We ran r2SCAN+rVV10 on a short-circuited Mo(110)/HfO2(001)/Mo(110) capacitor with a polar Pca2_1 film (8 cation planes thick, bcc Mo strained to fit the film, abrupt single-domain model, polarization counted from cubic fluorite, polarized from bottom to top, with one O moved from the film's outermost layer into the electrode at the bottom interface, one per 79 Å², neutral cell) (remark: this method missed its lab check) and found that its ΔE for O transfer (film → electrode) is 3.02 eV.

When a short-circuited CoAl(110)/ZrO2(001)/CoAl(110) capacitor with a ferroelectric Pca2_1 film (8 cation planes thick, CsCl-type CoAl strained to fit the film, abrupt single-domain model, polarization counted from cubic fluorite, polarized from bottom to top, with one O moved from the film's outermost layer into the electrode at the bottom interface, one per 80 Å², neutral cell) is calculated with RPBE on r2SCAN+rVV10 geometries (remark: the same calculation in r2SCAN+rVV10 missed its lab check; the electrode is strained by up to 6.5%; an energy is sensitive to spin), the ΔE for O transfer (film → electrode) is 3.28 eV.

We ran PBEsol with a finer k-mesh on r2SCAN+rVV10 geometries on a ferroelectric o-phase (Pca21) HfO2 (001) layer between two grounded O-terminated RuO2 (100) contacts (8 cation planes thick, rutile RuO2 strained to fit the film, abrupt single-domain model, polarization counted from cubic fluorite, polarized from bottom to top, with one O moved from the film's outermost layer into the electrode at the top interface, one per 79 Å², neutral cell) (remark: the same calculation in r2SCAN+rVV10 missed its lab check; an electrode reconstructed; an energy is sensitive to spin) and found that its ΔE for O transfer (film → electrode) is 5.27 eV.

We ran LDA on r2SCAN+rVV10 geometries on a short-circuited RhAl(110)/ZrO2(001)/RhAl(110) capacitor with a ferroelectric Pca2_1 film (8 cation planes thick, CsCl-type RhAl strained to fit the film, abrupt single-domain model, polarization counted from cubic fluorite, polarized from bottom to top, with one O moved from the film's outermost layer into the electrode at the top interface, one per 80 Å², neutral cell) (remark: the same calculation in r2SCAN+rVV10 missed its lab check; an electrode reconstructed; the defect may be spread over several sites; includes a slide or shear of the stack) and found that its ΔE for O transfer (film → electrode) is 2.37 eV.

When a short-circuited Ir(110)/ZrO2(001)/Ir(110) capacitor with a polar Pca2_1 film (8 cation planes thick, fcc Ir strained to fit the film, abrupt single-domain model, polarization counted from cubic fluorite, polarized from bottom to top, with one O moved from the film's outermost layer into the electrode at the bottom interface, one per 80 Å², neutral cell) is calculated with PBEsol on r2SCAN+rVV10 geometries (remark: the same calculation in r2SCAN+rVV10 missed its lab check), the ΔE for O transfer (film → electrode) is 4.42 eV.

We ran RPBE on r2SCAN+rVV10 geometries on a short-circuited Cr(110)/Hf0.5Zr0.5O2(001)/Cr(110) capacitor with a polar Pca2_1 film (8 cation planes thick, ordered alloy, bcc Cr strained to fit the film, abrupt single-domain model, polarization counted from cubic fluorite, polarized from bottom to top, with one O moved from the film's outermost layer into the electrode at the bottom interface, one per 79 Å², neutral cell) (remark: the same calculation in r2SCAN+rVV10 missed its lab check; the electrode is strained by up to 5.4%) and found that its ΔE for O transfer (film → electrode) is 2.99 eV.

When a short-circuited Pt(110)/HfO2(001)/Pt(110) capacitor with a polar Pca2_1 film (8 cation planes thick, fcc Pt strained to fit the film, abrupt single-domain model, polarization counted from cubic fluorite, polarized from bottom to top, with one O moved from the film's outermost layer into the electrode at the bottom interface, one per 79 Å², neutral cell) is calculated with PBEsol with a finer k-mesh on r2SCAN+rVV10 geometries (remark: the same calculation in r2SCAN+rVV10 missed its lab check; the electrode is strained by up to 6.2%; an electrode reconstructed; the defect may be spread over several sites; includes a change in the film far from the defect), the ΔE for O transfer (film → electrode) is 3.08 eV.